Calculations on a surface Hf atom (bonded to 4 O and 2 F, and to O of the adsorbate; 1.0 Å below the adsorbate-free surface's top heavy atom) beside intact adsorbed acetylacetone (enol) on fluorinated (001)-oriented m-HfO<sub>2</sub> slab with 7.6 bridge-bonded F atoms per nm² (adsorption density 0.95 nm⁻²) with r2SCAN ΔSCF on r2SCAN+rVV10 geometries (remark: its lab check passed, but had no case like this; one of several forms of this termination; the surface is metastable, as it has a lower form; less sure for a transition metal in a compound) yield a core-level Hf 4f7/2 binding-energy shift (relative to the substrate's own line) of 0.12 eV, an initial-state part of the Hf 4f7/2 shift (relative to the substrate's own line) of -0.14 eV and a final-state (screening) part of the Hf 4f7/2 shift (relative to the substrate's own line) of 0.26 eV.